Ge2As2TeSe4 (space group P-3m1) was studied in HSE06+D3, where its total magnetic moment per atom equals 0.00 μ_B/atom.
triclinic NF3·HF (space group P-1, no. 2) was studied in the Bethe-Salpeter equation for an X-ray absorption spectrum (on r2SCAN's bands), where its BSE-calculated cross-section σ at the first peak of the nitrogen K-edge NEXAFS spectrum equals 21.06 Mb.
orthorhombic K2HfO3 (space group Cmc21, no. 36) was studied in r2SCAN, where its volume per atom equals 17.6 Å³ per atom.
the orthorhombic Ga3GeSbAs2(010) surface (space group Imm2, no. 44) was studied in r2SCAN+rVV10 (remark: may be polar), where its surface energy equals 0.76 J m-2.
Within PBEsol+U, Mn7Ti2O18 (space group C2/m) is found to have an ion-clamped dielectric constant of 8.84, a frequency of the lowest Γ-point optical mode of 131 cm⁻¹, a highest Γ-point phonon frequency including LO–TO splitting of 785 cm⁻¹, a birefringence Δn at zero frequency of 1.80 and a lowest polar phonon frequency of 156 cm⁻¹.
Within HSE06, Na2Ag4PbBr4Cl4 (space group I4/mmm) is found to have a calculated minimum direct band gap of 2.50 eV.
Within r2SCAN, tetragonal AgCu2PSe4 (space group I-42m, no. 121) is found to have a bulk modulus B0 of 64 GPa.
Within r2SCAN, from the Fermi surface, tetragonal Sc4NbN5 (space group I4/m, no. 87) is found to have a mean plasma energy ħω_p of 4.77 eV.
monoclinic Tl2AgAl3Si3O12 (space group Cc, no. 9) was studied in r2SCAN, where its density equals 3.92 g/cm³, its E_hull (compound itself excluded from the hull) equals 35 meV/atom and its cohesion energy equals 5.76 eV per atom.
Within r2SCAN+rVV10, the rhombohedral TiSnCl6(10-14) surface (space group R3, no. 146) is found to have a surface energy of 0.28 J m-2.
Within r2SCAN+rVV10, AuS (space group C2/m) is found to have a heat of formation of -0.09 eV per atom.
Within revTPSS, B2 ScPt is found to have a calculated Eg of 0.00 eV. Experiment gives it a band gap of 0 eV (CsCl type, a metal, no gap).
Within r2SCAN, rhombohedral Ba4PbBi2SbO12 (space group R-3, no. 148) is found to have a heat of formation of -2.08 eV per atom.
monoclinic GaAlO3 (space group Cc, no. 9) was studied in r2SCAN, where its ion-clamped dielectric constant equals 2.69, its frequency of the lowest Γ-point optical mode equals 135 cm⁻¹ and its highest Γ-point phonon frequency including LO–TO splitting equals 1067 cm⁻¹.
the hexagonal Au3Sn2Sb(0001) surface (space group P63/mmc, no. 194) was studied in r2SCAN+rVV10, where its work function Φ equals 4.87 eV.
the rhombohedral NbNOF6(3-2-12) surface (space group R3, no. 146) was studied in r2SCAN+rVV10 (remark: perhaps lowered by a distortion), where its surface energy equals 0.12 J m-2.
tetragonal NdHf3S6 (space group I41/amd, no. 141) was studied in r2SCAN, where its G-modulus equals 45 GPa and its elastic modulus equals 112 GPa.
HfTi3Ir4GeSb3 (space group R3m) (spin-orbit: if heavy) was studied in the Boltzmann equation for a metal (r2SCAN, scaled by Ziman's formula, with PBEsol's spin-orbit correction), where its Ziman resistivity ρe-ph at T = 77 K (r²SCAN plus SOC correction, if any) equals 23.43 μΩ-cm.
tetragonal MnGa2SnN4 (space group I-42m, no. 121) was studied in HSE06, where its heat of formation equals -0.28 eV per atom.
Within PBEsol, orthorhombic Nb2ON2F (space group Cmmm, no. 65) (wavelength: 633, thickness: 10) is found to have an absolute reflectance anisotropy between polarizations at 633 nm of 7 points, an average C_abs/V of a small sphere in water (λ = 400–700 nm) of 10.0 μm² per μm³, an average C_abs/V of a small sphere in water (λ = 700–1350 nm) of 20.6 μm² per μm³ and an average interband ε2 from 800 to 2500 nm of 5.8.
triclinic GeTe2Se2S6O18F6 (space group P-1, no. 2) was studied in G0W0 with the Bethe-Salpeter equation (from r2SCAN), where its calculated G0W0+BSE optical gap equals 2.14 eV, its lowest direct exciton energy (G0W0+BSE) equals 2.15 eV and its calculated exciton binding energy included in the optical gap equals 1.63 eV.
o-MoRuP was studied in r2SCAN, where its bulk modulus B0 equals 277 GPa.
Within r2SCAN+rVV10, the monoclinic Ti2Ta2Ga5Sb3(11-1) surface (space group P2, no. 3) is found to have a surface energy of 1.49 J m-2.
Within r2SCAN+rVV10, Nd2(XeF2)5(AsF6)6 (space group C2/m) is found to have a density of 3.90 g/cm³ and an E_hull (compound itself excluded from the hull) of -17 meV/atom.